Computed values

With r²SCAN+rVV10, we obtain for the Ag2CuSnS4 (211) surface [I-42m] a surface energy per unit area of 0.63 J m⁻².
With r2SCAN, we obtain for the Pb5Cu10Hg3Zn2S20 (11-4) surface [C2] a surface energy per unit area of 0.31 J m⁻².
With r2SCAN, we obtain for the AgPd2PtS4 (121) surface [P42/m] a surface energy per unit area of 0.75 J m⁻².
With r2SCAN, we obtain for the HgZn3Se4 (120) surface [Pmn21] a surface energy per unit area of 0.29 J m⁻².
Calculations on the Co3Al2B2 (061) surface [Cmmm] with r²SCAN+rVV10 yield a surface energy per unit area of 2.05 J m⁻².
With r2SCAN, we obtain for the Mo2Ni3Si (11-20) surface [P63/mmc] a surface energy per unit area of 2.84 J m⁻².
Calculations on the Y2Pd5Zn5 (001) surface [Pmmm] with r2SCAN yield a surface energy per unit area of 1.33 J m⁻².
Calculations on the La5Sb4Br (105) surface [Immm] with r²SCAN+rVV10 yield a surface energy per unit area of 0.66 J m⁻².
With r2SCAN, we obtain for the (100) surface of Heusler Co2MnSi [Fm-3m] a surface energy per unit area of 2.63 J m⁻².
With r2SCAN, we obtain for the BaScO3 (211) surface [Pm-3m] a surface energy per unit area of 0.80 J m⁻².
Calculations on the half-Heusler ThNiSn (210) surface (no spin) with r2SCAN (remark: may be polar) yield a surface energy per unit area of 1.49 J m⁻².
With r2SCAN, we obtain for the Y7BeIn8Te16 (001) surface [C2] a surface energy per unit area of 0.15 J m⁻².
With PBEsol, we obtain for the ScNb31N32 (100) surface [Pm-3m] a surface energy per unit area of 1.27 J m⁻².
Calculations on the eta-MgZn2 (0001) surface with r2SCAN yield a surface energy per unit area of 1.01 J m⁻².
Calculations on the Bi3SbSe6 (10-3) surface [P21/m] with r²SCAN+rVV10 yield a surface energy per unit area of 0.28 J m⁻².
Calculations on the elpasolite-type (NH4)2NaInF6 (111) surface with r2SCAN (remark: perhaps lowered by a distortion) yield a surface energy per unit area of 0.42 J m⁻².